Calculated properties

A Ge-for-Zr substitution complexed with a Hf-for-Zr substitution in monoclinic ZrO2 (space group P21/c, no. 14) (charge +1, spin 1/2, about C1 symmetry, nucleus: O with 3 Zr at 2.06 to 2.15 Å, 2.62 Å from the atom with the most spin) was studied in HSE06, where its net p spin on the atom (in its PAW sphere) equals 0.062 electrons.
Within HSE06, a Be-for-Al substitution complexed with a Zr-for-Al substitution in wurtzite AlN (space group P63mc, no. 186) (charge +1, spin 1/2, about C1 symmetry, nucleus: N with 4 Al at 1.89 to 1.90 Å, 2.88 Å from the atom with the most spin) is found to have a net p spin on the atom (in its PAW sphere) of 0.034 electrons.
A Se-for-O substitution in monoclinic HfO2 (space group P21/c, no. 14) (charge +3, spin 1/2, on the O site with 3 Hf at a mean 2.08 Å, about C1 symmetry, nucleus: O with 1 Se at 1.98 Å and 3 Hf at 2.13 to 2.24 Å, 1.98 Å from the atom with the most spin) was studied in HSE06 (remark: this charge is never the stable one), where its net p spin on the atom (in its PAW sphere) equals 0.071 electrons.
Within HSE06, a Ga-for-Al substitution complexed with a Mg-for-Al substitution in sapphire (Al2O3) (charge 0, spin 1/2, about C1 symmetry, nucleus: O with 4 Al at 1.88 to 2.03 Å, 2.48 Å from the atom with the most spin) is found to have a net p spin on the atom (in its PAW sphere) of 0.131 electrons.
An Al-for-Si substitution complexed with a B-for-Si substitution in sinoite (Si2N2O) (charge +1, spin 3/2, about C1 symmetry, nucleus: N with 1 B at 1.59 Å, 1 Si at 1.78 Å and 1 Al at 1.89 Å, with the most spin) was studied in HSE06, where its net p spin on the atom (in its PAW sphere) equals 0.535 electrons.
Within HSE06, a Mn-for-Hf substitution in ordered Hf0.5Zr0.5O2 (space group Pc, no. 7) (polar orthorhombic phase, Hf and Zr in alternate (001) planes, charge -2, spin 5/2, about C1 symmetry, nucleus: O with 1 Zr at 2.04 Å, 1 Hf at 2.06 Å and 1 Mn at 2.09 Å, 2.09 Å from the atom with the most spin) is found to have a net p spin on the atom (in its PAW sphere) of 0.016 electrons.
A N-for-O substitution complexed with a Li interstitial defect in alpha-quartz SiO2 (charge +1, spin 1/2, about C1 symmetry, nucleus: O with 2 Si at 1.61 to 1.62 Å, 2.65 Å from the atom with the most spin) was studied in HSE06, where its net p spin on the atom (in its PAW sphere) equals 0.019 electrons.
Ni on Sn's site in rutile SnO2 (space group P42/mnm) (charge -2, spin 1, about D2h symmetry, nucleus: O with 2 Sn at 2.01 Å and 1 Ni at 2.08 Å, 2.08 Å from the atom with the most spin, mean of 2 alike) was studied in HSE06, where its net p spin on the atom (in its PAW sphere) equals 0.020 electrons.
Within HSE06, a N-for-O substitution complexed with a vacancy on the O sublattice in MgO (space group Fm-3m, no. 225) (charge +2, spin 1/2, about C2 symmetry, nucleus: O with 6 Mg at 2.06 to 2.18 Å, 2.89 Å from the atom with the most spin, mean of 2 alike) is found to have a net p spin on the atom (in its PAW sphere) of 0.021 electrons.
A Cu-for-Zn substitution complexed with a Na-for-Zn substitution in zincite (ZnO) (charge 0, spin 1, about Cs symmetry, nucleus: O with 1 Cu at 1.93 Å and 3 Zn at 1.99 to 2.02 Å, 1.93 Å from the atom with the most spin) was studied in HSE06, where its net p spin on the atom (in its PAW sphere) equals 0.081 electrons.
Within HSE06, a vacancy on the Si sublattice in hafnon (HfSiO4) (charge +2, spin 2, about Cs symmetry, nucleus: O with 1 Si at 1.65 Å and 2 Hf at 2.15 to 2.25 Å, 2.59 Å from the atom with the most spin) (remark: a lower, rearranged state exists; the state is in doubt) is found to have a net p spin on the atom (in its PAW sphere) of 0.185 electrons.
A Cd-for-Ge substitution in argutite (GeO2) (charge 0, spin 1, about D2h symmetry, nucleus: O with 2 Ge at 1.84 to 1.87 Å and 1 Cd at 2.06 Å, 2.06 Å from the atom with the most spin, mean of 4 alike) was studied in HSE06, where its net p spin on the atom (in its PAW sphere) equals 0.223 electrons.
Within HSE06, a Sn-for-Ga substitution complexed with a Zn-for-Ga substitution in beta-Ga2O3 (charge +1, spin 1/2, on the Ga site with 4 O at a mean 1.84 Å and the Ga site with 6 O at a mean 2.00 Å, about Cs symmetry, nucleus: O with 3 Ga at 1.84 to 1.92 Å, 2.78 Å from the atom with the most spin, mean of 2 alike) is found to have a net p spin on the atom (in its PAW sphere) of 0.018 electrons.
Within HSE06, a B-for-Si substitution complexed with a Ge-for-Si substitution in β-Si3N4 (charge 0, spin 1/2, about Cs symmetry, nucleus: N with 1 B at 1.69 Å, 1 Si at 1.81 Å and 1 Ge at 1.89 Å, with the most spin) is found to have a net p spin on the atom (in its PAW sphere) of 0.507 electrons.
Within HSE06, a Ge-for-Ga substitution complexed with a vacancy on the N sublattice in wurtzite GaN (space group P63mc, no. 186) (charge +1, spin 1/2, about C3v symmetry, nucleus: N with 4 Ga at 1.94 to 1.95 Å, 4.93 Å from the atom with the most spin, mean of 3 alike) is found to have a net p spin on the atom (in its PAW sphere) of 0.025 electrons.
Within HSE06, Ge on In's site next to Mg on In's site in bixbyite In2O3 (space group Ia-3) (charge +1, spin 1/2, on the In site with 6 O at a mean 2.18 Å and the In site with 6 O at a mean 2.19 Å, about C1 symmetry, nucleus: O with 1 Mg at 2.12 Å and 2 In at 2.29 to 2.32 Å, with the most spin) (remark: a lower, rearranged state exists) is found to have a net p spin on the atom (in its PAW sphere) of 0.627 electrons.